Simulation summary

Q: What does r²SCAN give for the (11-1) surface of Ca1 Mn2 Na1 O12 Y2 Zr2 in No. 9 (remark: may be polar)?
A: The surface formation energy is 1.2 J/m^2.

Task: estimate the r²SCAN result for the (102) surface of Al2 Co1 Mn5 Ta4 in No. 38.
Answer: surface formation energy 2.7 J/m^2

Q: What does r²SCAN give for NbInSn in P6222?
A: The V/N is 23 Å³/atom.

Task: estimate the r2SCAN+rVV10 result for MoF6·H2O in No. 8.
Answer: magnetic moment 0.0 Bohr magnetons per atom

Task: estimate the r²SCAN result for Li3Co5Pt8 in P4/mmm.
Answer: crystal density 14.57 g/cm³, energy relative to competing phases 64 meV/atom, cohesive energy 4.91 eV per atom and N(EF) 0.56 per eV per atom

Task: estimate the r2SCAN+U result for Ge1 Mn1 O6 Ti2 in No. 146.
Answer: formation energy per atom -2.6 eV per atom

Task: estimate the r2SCAN with independent particles and G0W0's gap result for B1 F1 Mg1 O2 in No. 61 (gap: G0W0, wavelength: 150, thickness: 500).
Answer: difference in optical absorption threshold between polarizations 0.21 eV, α(150 nm) 0.00 per μm, theoretical maximum solar cell efficiency for a film 500 nm thick 0.0 %, IPA optical dielectric constant 2.31 and V-number 148.1

Q: What does GGA-PBEsol give for Al1 Nb2 O6 in No. 136?
A: The formation energy per atom is -2.8 eV per atom.

Task: estimate the GGA-PBEsol result for Cr1 Nb5 O6 in No. 123.
Answer: modulus of rigidity 147 GPa and Young's modulus (Y) 371 GPa

Task: estimate the r²SCAN result for the (320) surface of CdBeSe2 in Pna21.
Answer: surface formation energy 0.4 J/m^2

Q: What does r²SCAN give for La1 Mg1 O4 Y1 in No. 62?
A: The calculated minimum direct band gap is 2.87 eV.

Q: What does r²SCAN give for As4 Ba2 Co3 Fe1 in No. 8?
A: The formation energy per atom is -0.6 eV per atom.

Q: What does r2SCAN+U give for Li2SnV2O6 in Pnma?
A: The magnetic moment is 0.0 Bohr magnetons per atom.

Q: What does r²SCAN give for Ca1 N8 Na3 W4 in No. 160?
A: The W d partial DOS at the Fermi energy is 0.93 per eV per W atom.

Task: estimate the r2SCAN+U result for Ni1 O6 Y3 in No. 55.
Answer: largest atomic magnetic moment 0.94 μB, spontaneous magnetization 0.00 T and magnetic energy difference ΔE = E_other − EFM (lowest-energy other order) -1 meV per magnetic atom

Q: What does r2SCAN+rVV10 give for O7 P1 Tm1 W1 in No. 19?
A: The V/N is 12 Å³/atom.